With LDA, we obtain for tetragonal Ba2CuZnO4 (P4/mmm, no. 123) a D(E) averaged from about 0.4 eV below to about 0.4 eV above E_F of 0.107 states/eV per atom.
With TM, we obtain for neutral antisite Ru on the Ta sublattice (site 4 of 4) in cubic Ta15Ru (Pm-3m, no. 221) (supercell of 32 atoms) a D(E) averaged from about 0.4 eV below to about 0.4 eV above E_F of 1.092 states/eV per atom.
Calculations on monoclinic Ti5Nb3CN7 (Cm, no. 8) with HSE yield a D(E) averaged from about 0.4 eV below to about 0.4 eV above E_F of 0.307 states/eV per atom.
With GAM, we obtain for Hf substituting for Zr in Zr3Ti3Sn2Si (P-62m) (1 in 9) a D(E) averaged from about 0.4 eV below to about 0.4 eV above E_F of 0.600 states/eV per atom.